Task: estimate the AM05 result for a substitutional Ga impurity at the B site (GaB) (site 1 of 3) in tetragonal BaYB12 (space group P4/mmm) (1 out of 24) (remark: doubtful: it includes the strain energy of another functional's geometry).
Answer: energy of substitution 2.50 eV

Task: estimate the SOGGA result for Al substituting for In in CsCl-type RhIn (space group Pm-3m) (1 in 16) (remark: doubtful: it includes the strain energy of another functional's geometry).
Answer: energy of substitution -0.87 eV

Q: What does PET-OMat-S (machine-learned potential) give for a substitutional Ti impurity at the Sc site (TiSc) (11-fold site) in trigonal Sc6RuP2 (space group P31m) (1 out of 18)?
A: The energy of substitution is 0.60 eV.

Task: estimate the r²SCAN+rVV10 result for a substitutional Au impurity at the Cu site (AuCu) (site 4 of 5) in monoclinic CoCu7 (space group P2/m) (1 out of 28) (remark: doubtful: it includes the strain energy of another functional's geometry).
Answer: energy of substitution 0.03 eV

Task: estimate the AM05 result for Sn substituting for Zn (5-fold site) in Sr2PdZn3Ga4 (space group C222) (1 in 9) (remark: doubtful: it includes the strain energy of another functional's geometry).
Answer: energy of substitution -0.08 eV

Q: What does MACE-MPA-0 (machine-learned potential) give for a substitutional Bi impurity at the Mn site (BiMn) in cubic LiCu3MnSe4 (space group P-43m) (1 out of 4)?
A: The energy of substitution is 2.57 eV.

Task: estimate the HSE result for Ni substituting for Cu in AgCuIn4 (space group Cccm) (1 in 6).
Answer: energy of substitution -0.29 eV

Q: What does r²SCAN give for a substitutional I impurity at the Br site (IBr) (site 2 of 2) in tetragonal Cs2TaSBr5 (space group I4mm) (1 out of 20)?
A: The energy of substitution is 0.67 eV.

Task: estimate the HSE result for a substitutional Y impurity at the vanadium site (Y_V) (12-fold site) in tetragonal V3B2 (space group P4/mbm) (1 out of 18) (remark: doubtful: it includes the strain energy of another functional's geometry).
Answer: energy of substitution 5.80 eV

Task: estimate the GGA-PBEsol result for a substitutional Pt impurity at the Au site (PtAu) in monoclinic Sr8RhAu2 (space group C2/m) (1 out of 6).
Answer: energy of substitution -0.22 eV

Q: What does SevenNet-0 (machine-learned potential) give for a substitutional Zr impurity at the Y site (ZrY) (next to 2 Au and 4 Se) in tetragonal Y5AuSe4 (space group I4/m) (1 out of 20)?
A: The energy of substitution is 1.24 eV.

Task: estimate the vdW-DF2 result for a substitutional O impurity at the C site (OC) (site 2 of 3) in rhombohedral Ti4W4C5 (space group R3m) (1 out of 10).
Answer: energy of substitution -2.37 eV

Q: What does r²SCAN+D3(BJ) give for a substitutional O impurity at the N site (ON) in orthorhombic Al3NP2 (space group Imm2) (1 out of 9)?
A: The energy of substitution is -1.68 eV.

Q: What does BEEF-vdW give for Si substituting for Al in RhGa4Al (space group I4/mcm) (1 in 4)?
A: The energy of substitution is 0.58 eV.

Q: What does HSE give for a substitutional Co impurity at the Si site (CoSi) (site 5 of 13) in monoclinic Sn3Si13 (space group Cm) (1 out of 26) (remark: doubtful)?
A: The energy of substitution is 2.09 eV.

Task: estimate the r²SCAN result for Ni substituting for Cu in K2CuP (space group Cmcm) (1 in 8).
Answer: energy of substitution 0.49 eV

Q: What does GGA-PBEsol give for a substitutional Cd impurity at the Mg site (CdMg) in monoclinic MgYCu (space group C2/m) (1 out of 12)?
A: The energy of substitution is -0.40 eV.

Task: estimate the r²SCAN result for a substitutional Na impurity at the Cu site (NaCu) in stannite-type Cu2ZnGeSe4 (1 out of 8).
Answer: energy of substitution -1.03 eV

Task: estimate the r²SCAN result for a substitutional In impurity at the Si site (InSi) in monoclinic KLaSiSe4 (space group P2_1) (1 out of 4).
Answer: energy of substitution 1.37 eV

Q: What does optB88-vdW give for a substitutional Ti impurity at the Ir site (TiIr) in A15 Cr3Ir (1 out of 8) (remark: doubtful: it includes the strain energy of another functional's geometry)?
A: The energy of substitution is 0.30 eV.

Task: estimate the LDA result for a substitutional Mn impurity at the Si site (MnSi) in rhombohedral Ge3Si (space group R-3) (1 out of 16) (remark: doubtful: it includes the strain energy of another functional's geometry).
Answer: energy of substitution 0.96 eV

Q: What does SOGGA give for a substitutional P impurity at the C site (PC) in trigonal TaMo4CN4 (space group P3m1) (1 out of 4) (remark: doubtful: it includes the strain energy of another functional's geometry)?
A: The energy of substitution is 0.93 eV.

Task: estimate the r²SCAN result for a substitutional Pb impurity at the Ge site (PbGe) (site 3 of 7) in trigonal Sn7Ge7Si2 (space group P3m1) (1 out of 21).
Answer: energy of substitution 0.59 eV

Task: estimate the HSE result for a substitutional In impurity at the Ge site (InGe) (3-fold site) in monoclinic Ca3Pt2Rh2Ge4 (space group C2/m) (1 out of 12).
Answer: energy of substitution 0.69 eV